DFT results

When HfTiAu2 (P4mm) is calculated with MACE-MPA-0 (machine-learned potential), the formation energy from the elements is -0.48 eV atom⁻¹.
We ran HSE06 on BiLi3S4 (I-42m) and found that its electron effective mass m* is 0.76 m0.